Co4InMnTl2 in No. 47; DFT-PBEsol (remark: doubtful); electronic density of states near the Fermi level (within about 0.2 eV): 0.873 states/eV per atom; spin polarization around the Fermi energy: -3.28 %